{"compound": "TiCrC2", "space_group": "R-3m", "method": "PET-OMat-S (machine-learned potential)", "cell volume per atom [Å³/atom]": 9}
{"compound": "Al2AsSb", "space_group": "No. 160", "system": "(11-20) surface plane, 10.5 Å thick film", "method": "DFT (r2SCAN)", "IP [eV]": 5.2}
{"compound": "CdInS2Br", "space_group": "C2/m", "method": "DFT (PBE)", "mean In–neighbor distance (5 nearest neighbors) [Å]": 2.650}
{"compound": "L10 AuAg", "system": "(110) surface plane, 8.2 Å thick film", "method": "PW91", "density of electronic states g(E) within roughly 0.2 eV on either side of the Fermi level [states/eV per atom]": 0.314}
{"compound": "CaCl2-type CaBr2", "method": "HSE06@PBE", "calculated bandgap energy [eV]": 5.9}
{"compound": "Si5GeN8", "space_group": "No. 6", "method": "DFT (PBE)", "calculated largest gap near E_F [eV]": 3.929, "calculated HOMO-LUMO energy gap ΔE_HL [eV]": 3.929}
{"compound": "CrSBr", "space_group": "No. 59", "system": "free-standing 2D crystal, layer number N = 1", "method": "DFT (LDA)", "IP [eV]": 5.9}
{"compound": "BiSbTe3", "system": "neutral Bi_Te (next to 2 Bi and 1 Sb) in a sheet, 20 atoms/cell", "method": "revPBE+D3(BJ)", "remark": "doubtful", "work function Φ [eV]": 4.6}